Relaxed structures from a DFT study of an O vacancy near the interface of amorphous HfO2 on monolayer WS2

They can include metastable forms and reference structures, such as a clean host or a free molecule. Learned potentials proposed many of the starting structures, and made any amorphous part.

A periodic cell (H8Hf46O95S32W16, charge +1, net moment 1 μB), relaxed in r2SCAN+rVV10:
197
Lattice="12.6808 0 0 0 10.9819 0 0 0 19.6542" pbc="T T T"
S 7.638 1.403 1.428
S 1.356 1.382 1.52
S 4.503 1.393 1.527
S 10.862 1.371 1.549
S 2.928 4.125 1.541
S 6.091 4.129 1.507
S 9.29 4.11 1.505
S 12.455 4.109 1.513
S 10.871 6.847 1.462
S 1.364 6.867 1.503
S 4.502 6.9 1.537
S 7.686 6.883 1.483
S 2.956 9.636 1.513
S 6.105 9.645 1.531
S 12.491 9.619 1.478
S 9.306 9.658 1.514
W 9.271 5.961 3.041
W 10.926 8.669 3.026
W 12.477 0.429 3.074
W 2.925 0.474 3.095
W 6.119 0.501 3.082
W 9.159 0.541 3.061
W 1.347 3.207 3.101
W 4.519 3.22 3.091
W 7.681 3.196 3.054
W 10.866 3.219 3.088
W 2.937 5.959 3.09
W 6.111 5.97 3.063
W 12.447 5.953 3.058
W 1.37 8.698 3.062
W 4.528 8.725 3.091
W 7.694 8.709 3.051
S 1.328 1.368 4.65
S 10.826 1.355 4.633
S 6.121 4.144 4.628
S 9.264 4.14 4.627
S 12.442 4.144 4.646
S 1.352 6.871 4.637
S 4.538 6.882 4.639
S 7.703 6.888 4.613
S 10.85 6.864 4.603
S 6.131 9.631 4.647
S 9.309 9.617 4.555
S 12.472 9.584 4.61
S 4.519 1.389 4.655
S 7.647 1.426 4.694
S 2.946 4.135 4.666
S 2.938 9.615 4.652
H 8.925 10.102 6.658
H 11.385 7.478 6.846
H 8.933 3.375 7.135
O 2.441 1.98 7.264
O 11.906 10.652 7.333
O 12.023 2.563 7.378
H 6.27 5.422 7.377
O 12.174 7.532 7.406
O 9.125 10.731 7.364
Hf 10.69 1.169 7.481
O 1.569 4.735 7.62
O 6.638 6.3 7.567
O 3.602 6.641 7.622
O 5.298 3.866 7.785
O 8.889 2.828 7.94
O 4.27 9.78 7.892
O 1.888 9.758 8.079
Hf 3.576 4.752 8.229
O 5.117 1.085 8.333
Hf 1.013 2.831 8.344
Hf 3.068 0.508 8.393
O 11.026 4.95 8.365
Hf 0.092 5.816 8.543
O 7.514 8.961 8.502
Hf 12.636 9.288 8.485
Hf 6.545 2.587 8.662
Hf 3.241 8.196 8.707
Hf 5.938 10.195 8.899
O 1.294 7.469 9.139
O 7.452 0.662 9.281
Hf 7.17 7.023 9.259
O 10.394 0.733 9.41
O 1.017 1.119 9.366
O 9.094 6.408 9.399
Hf 9.065 10.05 9.394
O 10.693 8.849 9.466
O 3.01 3.2 9.569
O 7.431 4.416 9.571
Hf 9.568 4.377 9.581
O 5.261 8.054 9.628
O 0.664 4.256 9.971
O 3.628 5.621 10.129
O 3.106 0.153 10.432
O 12.125 6.49 10.424
O 0.481 9.652 10.482
O 5.927 2.55 10.55
O 11.121 3.18 10.574
O 5.722 10.576 10.839
Hf 10.161 7.33 10.927
O 3.037 8.305 10.883
O 8.404 8.514 10.851
O 8.531 2.664 11.015
O 6.512 6.235 11.127
Hf 1.131 0.505 11.237
Hf 0.861 7.816 11.207
Hf 10.252 1.561 11.284
O 8.831 10.911 11.321
Hf 7.062 1.065 11.442
Hf 2.852 4.062 11.355
O 10.209 5.307 11.388
Hf 4.621 6.935 11.353
Hf 6.83 4.172 11.559
Hf 12.143 4.663 11.604
O 1.45 5.55 11.981
Hf 3.993 10.173 11.951
O 1.702 2.374 12.101
O 11.615 8.172 12.139
O 11.975 0.733 12.158
O 4.84 4.363 12.229
O 5.272 8.604 12.508
Hf 8.198 9.274 12.751
O 2.053 10.497 12.814
O 9.225 7.365 12.993
O 4.541 0.628 13.127
O 6.853 2.446 13.077
O 8.186 4.669 13.067
O 1.522 7.939 13.082
O 3.753 6.603 13.222
O 7.131 10.883 13.213
O 9.795 1.674 13.299
O 12.239 3.591 13.434
O 9.916 9.794 13.512
O 2.769 4.098 13.634
O 12.208 6.177 13.75
Hf 1.795 6.103 14.018
Hf 11.18 0.278 14.051
Hf 1.274 2.771 14.076
Hf 10.992 7.902 14.052
O 6.023 5.984 14.222
Hf 8.553 3.003 14.298
Hf 4.635 4.513 14.421
Hf 8.048 6.274 14.415
Hf 5.056 7.807 14.37
O 7.199 8.325 14.441
Hf 5.927 0.907 14.488
Hf 1.54 9.372 14.453
O 12.209 9.494 14.541
O 3.545 9.144 14.863
O 0.444 1.044 14.955
O 4.774 2.542 15.099
O 10.003 6.206 15.178
O 0.938 4.561 15.331
Hf 11.543 4.83 15.256
O 1.353 7.511 15.447
O 10.294 3.203 15.462
O 7.891 4.53 15.548
O 3.402 5.784 15.517
O 7.547 1.812 15.593
O 5.725 10.286 15.694
O 10.394 0.611 15.821
O 9.918 8.729 15.9
O 2.223 2.533 16.059
O 5.237 7.793 16.395
O 7.869 6.936 16.511
O 5.313 4.517 16.581
O 11.979 6.514 16.568
Hf 7.125 8.901 16.637
O 1.605 9.734 16.595
Hf 1.298 0.77 16.887
Hf 3.94 9.533 16.874
Hf 4.248 2.518 17.06
O 8.151 10.563 17.105
Hf 11.156 2.089 17.16
O 11.861 4.06 17.182
Hf 10.146 7.135 17.171
O 3.352 0.543 17.279
Hf 1.255 4.024 17.31
Hf 0.822 7.739 17.318
Hf 7.219 5.071 17.359
Hf 10.283 10.173 17.353
O 12.082 0.21 17.498
Hf 3.83 6.033 17.465
Hf 7.69 1.559 17.582
O 3.035 7.959 17.789
O 5.75 1.6 17.905
O 1.646 5.942 17.883
O 11.592 8.543 17.933
O 3.253 4.017 18.013
O 0.578 2.256 18.06
O 9.724 1.333 18.232
O 7.836 3.432 18.157
O 9.174 5.659 18.25
O 5.688 9.4 18.162
O 8.934 8.551 18.271
O 5.681 6.059 18.522
H 9.523 4.962 18.823
H 5.868 10.133 18.766
H 5.835 6.707 19.222
H 8.833 8.511 19.233

A periodic cell (H8Hf46O95S32W16), relaxed in r2SCAN+rVV10:
197
Lattice="12.6808 0 0 0 10.9819 0 0 0 19.6542" pbc="T T T"
S 7.498 1.257 1.296
S 1.182 1.251 1.524
S 4.356 1.263 1.503
S 2.767 3.997 1.496
S 5.973 3.999 1.491
S 9.119 3.999 1.502
S 12.286 3.991 1.5
S 1.194 6.757 1.483
S 4.349 6.769 1.472
S 7.552 6.797 1.473
S 10.719 6.754 1.454
S 2.783 9.516 1.494
S 5.943 9.532 1.526
S 12.323 9.513 1.489
S 9.146 9.568 1.536
S 10.697 1.25 1.564
W 7.534 2.951 3.04
W 4.365 3.101 3.049
W 2.787 5.835 3.044
W 12.286 5.839 3.046
W 5.967 5.878 3.026
W 9.117 5.881 3.037
W 7.536 8.602 3.049
W 10.77 8.559 3.041
W 2.766 0.343 3.079
W 12.324 0.311 3.092
W 6.032 0.428 3.055
W 8.936 0.482 3.062
W 1.192 3.09 3.078
W 10.706 3.106 3.085
W 1.21 8.582 3.055
W 4.347 8.585 3.059
S 10.663 1.248 4.645
S 4.376 1.276 4.618
S 2.801 4.019 4.625
S 5.981 4.021 4.576
S 9.079 4.024 4.609
S 12.29 4.03 4.63
S 1.208 6.742 4.61
S 4.381 6.747 4.604
S 7.538 6.784 4.598
S 10.702 6.751 4.619
S 2.787 9.489 4.636
S 5.953 9.529 4.613
S 9.136 9.536 4.554
S 12.32 9.465 4.622
S 1.191 1.261 4.652
S 7.476 1.301 4.798
H 8.923 10.106 6.656
H 11.457 7.52 6.837
H 8.959 3.394 7.122
O 2.444 2.036 7.288
Hf 10.719 1.177 7.444
O 12.036 2.588 7.403
H 6.28 5.466 7.363
O 12.218 7.575 7.435
O 9.189 10.699 7.375
O 11.969 10.69 7.354
O 6.642 6.342 7.572
O 3.608 6.694 7.647
O 1.59 4.785 7.66
O 5.315 3.918 7.797
O 8.919 2.869 7.944
O 4.289 9.822 7.895
O 1.917 9.811 8.112
O 5.146 1.125 8.322
Hf 3.598 4.804 8.258
Hf 3.096 0.559 8.4
Hf 1.021 2.881 8.366
O 11.089 4.985 8.409
O 7.548 8.984 8.522
Hf 12.672 9.333 8.53
Hf 6.578 2.626 8.621
Hf 0.136 5.882 8.585
Hf 3.264 8.247 8.734
Hf 5.967 10.225 8.884
O 1.318 7.535 9.191
O 7.482 0.687 9.269
Hf 7.205 7.047 9.257
O 10.412 0.765 9.394
O 1.049 1.18 9.399
O 9.135 6.449 9.416
Hf 9.097 10.076 9.404
O 10.731 8.884 9.499
O 3.051 3.266 9.603
Hf 9.604 4.412 9.595
O 7.468 4.466 9.552
O 5.292 8.105 9.633
O 0.736 4.313 10.036
O 3.634 5.701 10.149
O 3.14 0.201 10.436
O 5.968 2.588 10.51
O 12.165 6.539 10.469
O 0.52 9.712 10.524
O 11.175 3.221 10.59
O 5.744 10.6 10.824
O 3.072 8.369 10.915
O 8.447 8.558 10.892
O 8.573 2.71 10.998
Hf 10.199 7.372 10.954
O 6.543 6.275 11.107
Hf 1.187 0.573 11.269
Hf 10.285 1.595 11.26
Hf 0.898 7.88 11.281
O 8.857 10.959 11.327
Hf 7.076 1.093 11.407
Hf 2.848 4.147 11.377
O 10.248 5.346 11.41
Hf 4.668 6.997 11.363
Hf 6.842 4.215 11.53
Hf 12.177 4.706 11.637
O 1.445 5.653 12.048
Hf 4.016 10.208 11.957
O 12.005 0.78 12.145
O 1.74 2.448 12.137
O 4.864 4.406 12.213
O 11.647 8.222 12.169
O 5.286 8.647 12.571
Hf 8.247 9.339 12.79
O 2.101 10.549 12.828
O 6.856 2.489 13.023
O 8.209 4.715 13.021
O 9.267 7.411 13.03
O 4.548 0.706 13.084
O 3.747 6.658 13.171
O 1.522 8.068 13.177
O 7.129 10.923 13.19
O 9.858 1.742 13.281
O 12.293 3.68 13.504
O 9.961 9.88 13.53
O 2.805 4.2 13.673
O 12.255 6.267 13.873
Hf 11.273 0.367 14.045
Hf 1.33 2.85 14.132
O 6.083 6.059 14.109
Hf 1.826 6.22 14.081
Hf 11.016 7.965 14.089
Hf 8.543 3.014 14.206
Hf 4.692 4.6 14.406
Hf 8.099 6.303 14.416
Hf 5.011 7.805 14.414
Hf 5.919 0.955 14.462
O 7.242 8.356 14.493
Hf 1.544 9.557 14.552
O 12.204 9.572 14.607
O 0.588 0.998 14.866
O 3.54 9.182 14.932
O 4.796 2.619 15.099
O 10.088 6.244 15.25
Hf 11.656 4.888 15.337
O 10.264 3.382 15.387
O 1.045 4.705 15.412
O 7.547 1.808 15.525
O 7.914 4.533 15.456
O 3.563 6.056 15.471
O 1.287 7.636 15.539
O 5.719 10.38 15.71
O 10.383 0.764 15.778
O 9.999 8.676 15.884
O 2.199 2.629 16.04
O 5.473 4.684 16.443
O 5.315 7.846 16.445
O 7.899 6.826 16.544
Hf 7.211 8.834 16.613
O 1.643 9.901 16.709
O 8.248 10.504 16.689
O 12.027 6.317 16.919
Hf 4.027 9.691 16.9
Hf 1.289 0.964 17.02
Hf 10.586 2.313 17.137
Hf 4.276 2.593 17.064
O 3.497 0.665 17.233
O 12.071 3.654 17.154
Hf 10.227 7.167 17.229
Hf 7.398 4.885 17.309
Hf 10.387 10.266 17.283
Hf 1.407 4.091 17.448
Hf 0.955 7.808 17.423
O 12.036 0.688 17.549
Hf 7.675 1.303 17.518
Hf 4.034 6.19 17.456
O 8.607 3.128 17.645
O 3.149 8.102 17.835
O 3.462 4.214 17.894
O 1.845 6.043 17.93
O 11.704 8.666 17.854
O 5.937 2.135 17.954
O 5.884 9.741 18.099
O 8.978 8.652 18.228
O 9.573 0.876 18.308
O 9.214 5.642 18.295
O 1.476 2.36 18.414
O 5.91 5.949 18.501
H 9.588 5.098 19.005
H 5.896 9.575 19.062
H 8.877 8.735 19.196
H 6.119 6.328 19.367

A periodic cell (H8Hf46O95S32W16, charge +2), relaxed in r2SCAN+rVV10:
197
Lattice="12.6808 0 0 0 10.9819 0 0 0 19.6542" pbc="T T T"
S 1.317 1.19 1.545
S 4.468 1.199 1.537
S 7.639 1.197 1.513
S 10.839 1.205 1.542
S 2.894 3.938 1.535
S 6.06 3.945 1.512
S 9.254 3.939 1.513
S 12.431 3.94 1.514
S 1.325 6.701 1.519
S 4.464 6.707 1.538
S 7.653 6.705 1.512
S 10.84 6.694 1.495
S 2.907 9.453 1.54
S 9.242 9.452 1.542
S 12.432 9.451 1.512
S 6.056 9.44 1.567
W 2.894 0.289 3.119
W 6.061 0.297 3.102
W 9.228 0.3 3.084
W 12.419 0.279 3.103
W 1.317 3.025 3.102
W 4.485 3.032 3.094
W 7.653 3.035 3.067
W 10.84 3.047 3.087
W 2.9 5.774 3.093
W 6.072 5.78 3.077
W 9.242 5.784 3.059
W 12.422 5.779 3.071
W 1.322 8.523 3.089
W 4.477 8.523 3.115
W 7.651 8.516 3.091
W 10.848 8.519 3.064
S 10.809 1.212 4.648
S 6.082 3.953 4.639
S 9.238 3.962 4.631
S 12.417 3.969 4.648
S 7.664 6.686 4.638
S 10.823 6.688 4.62
S 9.252 9.421 4.615
S 12.418 9.421 4.641
S 1.298 1.195 4.673
S 4.483 1.211 4.675
S 7.647 1.22 4.652
S 2.909 3.95 4.666
S 1.317 6.69 4.653
S 4.494 6.679 4.656
S 2.892 9.431 4.678
S 6.075 9.439 4.672
H 8.92 10.108 6.699
H 11.293 7.528 6.981
H 8.982 3.417 7.144
O 2.424 2.041 7.253
O 12.027 2.59 7.347
O 11.91 10.674 7.318
H 6.251 5.469 7.396
O 12.148 7.581 7.428
O 9.128 10.778 7.361
Hf 10.704 1.19 7.516
O 6.632 6.354 7.539
O 1.564 4.797 7.624
O 3.579 6.707 7.611
O 5.287 3.934 7.771
O 8.91 2.85 7.933
O 4.262 9.839 7.864
O 1.883 9.825 8.069
Hf 3.568 4.819 8.249
O 5.123 1.137 8.291
Hf 1.002 2.892 8.343
Hf 3.065 0.569 8.384
O 11.042 4.995 8.374
O 7.525 9.008 8.491
Hf 12.642 9.34 8.518
Hf 6.543 2.641 8.629
Hf 0.1 5.881 8.574
Hf 3.231 8.262 8.701
Hf 5.935 10.238 8.874
O 1.283 7.55 9.149
Hf 7.176 7.07 9.237
O 7.45 0.708 9.265
O 10.416 0.751 9.426
O 1.006 1.185 9.364
O 9.101 6.465 9.404
Hf 9.058 10.092 9.414
O 7.442 4.466 9.529
O 10.689 8.896 9.473
O 3.006 3.274 9.578
Hf 9.577 4.432 9.593
O 5.264 8.126 9.601
O 0.677 4.321 9.989
O 3.608 5.705 10.131
O 3.102 0.216 10.414
O 5.92 2.604 10.501
O 12.139 6.551 10.451
O 0.488 9.723 10.5
O 11.133 3.23 10.575
O 5.706 10.616 10.809
Hf 10.171 7.388 10.937
O 3.038 8.383 10.878
O 8.411 8.578 10.873
O 8.532 2.723 11.005
O 6.503 6.287 11.075
Hf 1.148 0.59 11.246
Hf 10.249 1.615 11.278
Hf 4.632 7.022 11.335
Hf 0.872 7.892 11.256
O 8.818 10.978 11.322
Hf 7.033 1.109 11.404
Hf 2.842 4.145 11.373
O 10.226 5.362 11.392
Hf 6.808 4.234 11.512
Hf 12.154 4.711 11.618
Hf 3.977 10.225 11.939
O 1.426 5.639 12.02
O 11.977 0.796 12.143
O 1.706 2.462 12.114
O 11.622 8.239 12.145
O 4.833 4.403 12.202
O 5.241 8.66 12.551
Hf 8.221 9.36 12.778
O 2.062 10.562 12.805
O 6.812 2.514 13.013
O 8.182 4.741 12.989
O 9.238 7.431 13.005
O 4.51 0.729 13.06
O 3.716 6.659 13.144
O 1.501 8.068 13.148
O 7.091 10.936 13.179
O 9.83 1.751 13.285
O 12.265 3.683 13.486
O 9.938 9.894 13.515
O 2.784 4.194 13.663
O 12.232 6.272 13.841
Hf 11.251 0.375 14.043
Hf 1.301 2.85 14.117
O 6.052 6.06 14.095
Hf 1.798 6.214 14.051
Hf 10.994 7.979 14.061
Hf 8.517 3.045 14.165
Hf 5.874 0.968 14.44
Hf 4.67 4.59 14.393
Hf 8.069 6.324 14.385
Hf 4.972 7.801 14.385
O 7.2 8.371 14.471
Hf 1.522 9.556 14.524
O 12.184 9.578 14.591
O 0.551 1.012 14.871
O 3.521 9.203 14.912
O 4.762 2.619 15.111
O 10.061 6.26 15.219
Hf 11.628 4.896 15.306
O 10.234 3.394 15.372
O 7.894 4.553 15.427
O 1.014 4.699 15.392
O 3.538 6.045 15.449
O 7.515 1.838 15.483
O 1.278 7.634 15.51
O 5.687 10.428 15.735
O 10.349 0.775 15.775
O 9.984 8.7 15.865
O 2.174 2.626 16.041
O 5.456 4.683 16.447
O 5.276 7.855 16.418
O 7.873 6.846 16.521
Hf 7.168 8.847 16.585
O 1.612 9.9 16.691
O 8.221 10.505 16.663
O 12.004 6.341 16.88
Hf 3.985 9.695 16.885
Hf 1.251 0.964 17.014
Hf 10.553 2.332 17.118
Hf 4.249 2.579 17.072
O 12.028 3.681 17.158
Hf 10.203 7.184 17.185
O 3.448 0.663 17.262
Hf 7.376 4.919 17.273
Hf 10.35 10.281 17.275
Hf 7.641 1.324 17.426
Hf 1.377 4.087 17.425
Hf 4 6.189 17.425
Hf 0.92 7.809 17.386
O 11.993 0.697 17.558
O 8.569 3.159 17.629
O 3.121 8.1 17.834
O 3.436 4.209 17.895
O 1.81 6.042 17.916
O 11.666 8.671 17.86
O 5.904 2.073 17.984
O 5.844 9.716 18.104
O 8.931 8.657 18.201
O 9.509 0.896 18.305
O 9.194 5.676 18.295
O 1.421 2.366 18.417
O 5.88 5.964 18.5
H 9.62 5.063 18.907
H 5.849 9.484 19.046
H 8.817 8.66 19.163
H 6.106 6.421 19.318

A periodic cell (H8Hf46O95S32W16, charge +2), relaxed in r2SCAN+rVV10:
197
Lattice="12.6808 0 0 0 10.9819 0 0 0 19.6542" pbc="T T T"
S 1.183 1.183 1.513
S 4.344 1.19 1.506
S 7.514 1.192 1.495
S 10.702 1.202 1.52
S 2.762 3.926 1.501
S 5.935 3.931 1.49
S 9.12 3.928 1.507
S 12.289 3.932 1.492
S 1.187 6.69 1.488
S 4.336 6.689 1.491
S 7.527 6.697 1.491
S 10.7 6.683 1.472
S 2.767 9.444 1.504
S 5.922 9.43 1.53
S 9.102 9.445 1.52
S 12.291 9.444 1.484
W 5.939 5.77 3.046
W 9.11 5.776 3.045
W 12.286 5.772 3.046
W 10.71 8.511 3.04
W 2.763 0.28 3.083
W 5.931 0.285 3.076
W 9.097 0.292 3.068
W 12.288 0.272 3.075
W 1.185 3.017 3.071
W 4.352 3.023 3.064
W 7.519 3.024 3.056
W 10.708 3.039 3.074
W 2.768 5.764 3.055
W 1.185 8.515 3.057
W 4.341 8.511 3.072
W 7.513 8.508 3.067
S 1.174 1.188 4.644
S 4.35 1.2 4.643
S 7.512 1.205 4.637
S 10.686 1.201 4.632
S 2.777 3.944 4.632
S 5.942 3.948 4.614
S 9.104 3.954 4.62
S 12.291 3.964 4.626
S 1.189 6.682 4.619
S 4.358 6.673 4.616
S 7.524 6.679 4.613
S 10.695 6.684 4.604
S 2.761 9.421 4.641
S 5.931 9.425 4.641
S 9.114 9.411 4.594
S 12.284 9.413 4.613
H 8.941 10.094 6.718
H 11.319 7.521 7.011
O 2.439 2.038 7.233
H 8.992 3.433 7.153
O 12.057 2.586 7.34
O 11.947 10.678 7.324
H 6.286 5.48 7.404
O 12.181 7.578 7.444
O 9.162 10.766 7.372
Hf 10.732 1.185 7.513
O 1.595 4.809 7.646
O 6.659 6.367 7.552
O 3.607 6.721 7.603
O 5.324 3.945 7.771
O 8.924 2.866 7.941
O 4.302 9.825 7.864
O 1.923 9.818 8.063
O 5.164 1.137 8.269
Hf 1.038 2.897 8.33
Hf 3.608 4.837 8.254
Hf 3.1 0.559 8.358
O 11.098 4.991 8.403
O 7.568 9.004 8.523
Hf 0.003 9.346 8.532
Hf 6.575 2.65 8.63
Hf 0.141 5.898 8.601
Hf 3.275 8.253 8.726
Hf 5.974 10.237 8.866
O 1.321 7.561 9.171
O 7.486 0.714 9.27
Hf 7.205 7.064 9.259
O 10.441 0.77 9.425
O 1.054 1.197 9.354
O 9.144 6.485 9.416
Hf 9.094 10.099 9.442
O 7.469 4.502 9.538
O 10.722 8.909 9.49
O 3.043 3.289 9.568
Hf 9.608 4.451 9.613
O 5.295 8.116 9.627
O 0.762 4.333 10.056
O 3.633 5.733 10.119
O 3.148 0.203 10.377
O 5.956 2.616 10.498
O 12.166 6.571 10.465
O 0.535 9.739 10.497
O 11.181 3.266 10.588
O 5.746 10.608 10.797
O 3.076 8.369 10.914
O 8.454 8.599 10.925
O 8.574 2.756 10.999
Hf 10.196 7.409 10.963
O 6.556 6.308 11.109
Hf 1.211 0.616 11.238
O 8.858 0.02 11.345
Hf 10.286 1.648 11.27
Hf 2.799 4.17 11.347
Hf 0.913 7.913 11.283
Hf 7.066 1.099 11.394
O 10.246 5.38 11.418
Hf 4.668 6.989 11.381
Hf 6.839 4.246 11.519
Hf 12.183 4.755 11.652
Hf 4.017 10.214 11.914
O 1.459 5.727 12.025
O 12.021 0.794 12.089
O 1.785 2.457 12.155
O 4.851 4.493 12.182
O 11.659 8.261 12.152
O 5.254 8.659 12.595
Hf 8.25 9.372 12.839
O 2.11 10.544 12.755
O 4.504 0.746 13.017
O 6.834 2.526 12.973
O 8.189 4.741 13.034
O 9.272 7.424 13.065
O 3.748 6.678 13.198
O 1.503 8.132 13.203
O 7.062 10.925 13.178
O 9.887 1.751 13.28
O 12.31 3.599 13.456
O 9.982 9.883 13.547
O 2.76 4.274 13.665
O 12.237 6.192 13.779
Hf 11.323 0.346 13.972
O 6.078 6.137 14.134
Hf 1.802 6.297 14.078
Hf 11.057 7.92 14.068
Hf 1.358 2.849 14.181
Hf 8.543 3.024 14.171
Hf 5.861 1.125 14.37
Hf 4.631 4.732 14.354
Hf 8.096 6.294 14.455
Hf 5.02 7.877 14.454
O 7.226 8.383 14.513
Hf 1.544 9.695 14.539
O 12.213 9.576 14.608
O 0.752 0.888 14.786
O 3.597 9.375 14.946
O 4.758 2.755 14.999
Hf 11.642 4.705 15.209
O 10.141 6.112 15.199
O 7.598 1.757 15.411
O 10.156 3.338 15.424
O 1.053 4.8 15.38
O 7.781 4.472 15.479
O 3.583 6.293 15.494
O 1.195 7.707 15.578
O 10.48 0.682 15.734
O 10.136 8.461 15.876
O 5.563 0.102 16.056
O 2.269 2.709 16.067
O 8.378 10.344 16.296
O 12.405 2.924 16.443
O 5.29 4.742 16.418
O 8.03 6.805 16.504
O 5.407 8.236 16.484
Hf 7.392 8.712 16.652
O 1.743 10.04 16.716
Hf 3.987 9.933 16.882
Hf 4.256 2.702 16.984
Hf 1.177 1.163 17.083
Hf 10.571 2.13 17.07
O 11.773 5.464 17.157
Hf 10.224 6.838 17.191
Hf 10.463 10.073 17.168
Hf 7.578 1.007 17.304
Hf 7.235 4.427 17.349
Hf 1.237 4.234 17.4
O 3.39 0.862 17.506
Hf 3.996 6.191 17.478
Hf 1.159 8.057 17.46
O 12.03 0.448 17.636
O 8.665 2.864 17.628
O 6.139 2.574 17.748
O 11.817 8.329 17.784
O 3.313 4.262 17.881
O 1.816 6.195 17.888
O 3.28 8.245 17.883
O 9.464 0.588 18.158
O 9.107 8.544 18.175
O 6.546 10.167 18.184
O 8.99 5.442 18.29
O 1.178 2.579 18.49
O 5.906 5.873 18.454
H 9.441 4.82 18.877
H 8.984 8.67 19.13
H 6.543 9.963 19.131
H 6.214 6.294 19.267

A periodic cell (H8Hf46O95S32W16), relaxed in r2SCAN+rVV10:
197
Lattice="12.6808 0 0 0 10.9819 0 0 0 19.6542" pbc="T T T"
S 10.915 1.542 1.316
S 1.328 7.016 1.449
S 7.664 6.98 1.429
S 10.841 7.004 1.436
S 12.434 9.782 1.442
S 1.325 1.513 1.489
S 4.481 1.528 1.469
S 7.667 1.489 1.457
S 6.08 4.233 1.477
S 9.289 4.231 1.492
S 12.403 4.245 1.493
S 2.9 4.254 1.504
S 4.474 7.006 1.485
S 2.913 9.769 1.46
S 6.054 9.761 1.495
S 9.234 9.805 1.468
W 2.924 0.599 3.049
W 6.04 0.587 3.038
W 12.35 0.635 3.025
W 9.399 0.721 2.999
W 10.834 3.204 3.047
W 7.669 3.331 3.023
W 2.899 6.09 3.043
W 6.093 6.083 3.026
W 9.257 6.11 3.013
W 12.424 6.126 3.022
W 1.338 8.84 3.015
W 4.478 8.837 3.04
W 7.615 8.789 3.006
W 10.846 8.839 2.98
W 1.319 3.344 3.056
W 4.495 3.338 3.054
S 9.233 9.776 4.489
S 1.296 1.497 4.584
S 4.498 1.516 4.629
S 7.678 1.491 4.58
S 2.913 4.264 4.623
S 6.102 4.257 4.593
S 9.255 4.261 4.594
S 12.392 4.27 4.587
S 1.326 7.021 4.598
S 4.501 6.998 4.593
S 7.673 6.995 4.593
S 10.825 7.035 4.562
S 2.899 9.748 4.608
S 6.075 9.738 4.594
S 12.415 9.739 4.554
S 10.825 1.48 4.744
H 8.929 10.116 6.635
H 11.515 7.378 6.775
H 8.902 3.293 7.081
O 2.414 1.872 7.25
H 6.27 5.405 7.304
O 12.242 7.447 7.417
O 11.945 10.621 7.405
O 9.15 10.695 7.379
Hf 10.725 1.137 7.489
O 12.036 2.547 7.462
O 6.572 6.287 7.566
O 3.597 6.605 7.634
O 1.578 4.683 7.706
O 5.293 3.806 7.76
O 8.874 2.796 7.92
O 4.276 9.687 7.916
O 1.893 9.645 8.097
Hf 3.602 4.721 8.244
O 5.093 1.023 8.344
Hf 3.053 0.4 8.368
Hf 1.059 2.761 8.367
O 11.063 4.934 8.353
O 7.476 8.953 8.503
Hf 12.642 9.207 8.508
Hf 0.112 5.781 8.588
Hf 6.527 2.549 8.658
Hf 3.261 8.108 8.782
Hf 5.904 10.16 8.95
Hf 7.151 7.01 9.239
O 1.322 7.385 9.231
O 7.428 0.626 9.292
O 9.084 6.405 9.315
O 10.36 0.708 9.434
O 1.055 1.041 9.383
Hf 9.053 10.025 9.386
O 3.035 3.147 9.535
O 7.418 4.381 9.539
Hf 9.551 4.372 9.507
O 10.675 8.812 9.451
O 5.248 7.991 9.695
O 3.585 5.58 10.146
O 0.756 4.099 10.154
O 12.102 6.431 10.447
O 3.109 10.96 10.401
O 11.079 3.179 10.498
O 0.47 9.554 10.497
O 5.921 2.532 10.553
O 8.374 8.471 10.826
Hf 10.135 7.297 10.898
O 5.672 10.593 10.898
O 8.514 2.639 11.017
O 3.065 8.217 11.005
O 6.586 6.218 11.124
Hf 1.108 0.386 11.235
Hf 10.243 1.576 11.267
Hf 2.615 3.987 11.298
O 10.098 5.288 11.326
Hf 0.84 7.728 11.3
O 8.809 10.867 11.331
Hf 7.079 1.051 11.435
Hf 6.857 4.157 11.546
Hf 4.651 6.737 11.45
Hf 12.012 4.617 11.693
Hf 3.951 10 11.919
O 11.96 0.701 12.14
O 1.94 2.121 12.11
O 1.388 5.521 12.063
O 11.568 8.146 12.13
O 4.92 4.522 12.214
O 5.316 8.52 12.511
Hf 8.111 9.19 12.719
O 2.068 10.375 12.762
O 9.196 7.316 12.975
O 6.805 2.379 13.082
O 8.182 4.607 13.082
O 1.5 7.906 13.157
O 6.977 10.793 13.16
O 4.252 0.603 13.326
O 9.695 1.551 13.282
O 11.725 3.663 13.372
O 3.761 6.536 13.358
O 9.805 9.729 13.525
O 2.866 3.881 13.586
O 12.208 6.194 13.78
Hf 11.085 0.151 13.945
Hf 2.707 1.839 14.005
Hf 1.748 6.022 14.093
Hf 10.976 7.827 14.063
Hf 8.584 2.96 14.312
O 6.044 6 14.259
Hf 4.646 4.548 14.408
Hf 8.071 6.225 14.428
Hf 5.085 7.823 14.414
Hf 5.967 0.832 14.518
O 7.23 8.293 14.469
O 12.187 9.453 14.497
Hf 1.533 9.364 14.556
O 1.27 0.571 14.908
O 3.549 9.111 14.921
O 4.632 2.43 15
Hf 11.553 4.686 15.179
O 10.018 6.127 15.176
O 0.911 4.564 15.305
O 7.873 4.479 15.536
O 1.378 7.474 15.513
O 7.494 1.765 15.572
O 10.202 3.098 15.582
O 3.361 5.617 15.596
O 5.745 10.206 15.686
O 10.627 0.587 15.777
O 9.994 8.641 15.882
O 2.381 2.468 16.099
O 5.254 7.716 16.418
O 5.364 4.352 16.545
O 7.9 6.864 16.52
O 11.999 6.454 16.611
Hf 7.187 8.834 16.658
O 1.661 9.597 16.774
O 8.235 10.507 16.894
Hf 1.437 0.657 16.96
Hf 3.968 9.419 16.956
Hf 4.315 2.524 17.11
O 11.889 3.985 17.147
Hf 11.214 2.031 17.223
Hf 1.284 3.975 17.192
Hf 10.19 7.064 17.177
O 3.46 0.446 17.335
Hf 10.372 10.115 17.33
Hf 7.288 4.984 17.367
Hf 0.834 7.641 17.391
O 12.171 0.138 17.501
Hf 3.837 5.944 17.521
Hf 7.742 1.453 17.567
O 5.819 1.557 17.919
O 1.675 5.844 17.912
O 3.103 7.839 17.887
O 0.617 2.212 17.973
O 11.6 8.488 17.969
O 7.981 3.327 18.076
O 3.293 3.949 18.071
O 9.75 1.115 18.194
O 8.94 8.549 18.235
O 5.775 9.324 18.167
O 9.182 5.62 18.28
O 5.72 5.919 18.507
H 9.53 4.956 18.894
H 5.927 9.871 18.954
H 8.838 8.503 19.198
H 5.879 6.48 19.279
